| crystal | case | theory | shortest Al-Si distance from the solute [Å] | shortest Al-W distance from the solute [Å] | Bader charge of the Al solute [e] | Voronoi volume of the Al solute [Å^3] |
|---|---|---|---|---|---|---|
| substitutional Al on Si sites at the (112)[1-10] symmetric tilt grain boundary of C11b-WSi2 | energetically preferred site, 0.82 nm² of boundary area per solute atom | r²SCAN | 2.59 | 2.64 | 2.03 | 13.9 |